Computed values

Task: estimate the r²SCAN result for PtAu3In2 (C2/m, #12).
Answer: mean Bader basin volume (Pt) 22.6 Å³, mean Bader basin volume (Au) 19.8 Å³ and mean Bader basin volume (In) 16.7 Å³

Task: estimate the HSE result for double perovskite Cs2AgFeBr6.
Answer: theoretical band gap 1.6 eV

Q: What does r²SCAN give for Mg2PtCu (Fm-3m, #225)?
A: The absorption of a small sphere in water (400 to 700 nm) is 21 μm²/μm³ and the absorption of a small sphere in water (700 to 1350 nm) is 1.9 μm²/μm³.

Task: estimate the r²SCAN+rVV10 shifted to the HSE06 gap result for K7O2BrCl2 (I4/mmm, #139).
Answer: refractive index at long wavelengths 1.59, electronic permittivity 2.53, refractive index at 589 nm 1.65, birefringence at long wavelengths 0.016, birefringence at 589 nm 0.003 and onset of direct absorption at 1 per μm 2.31 eV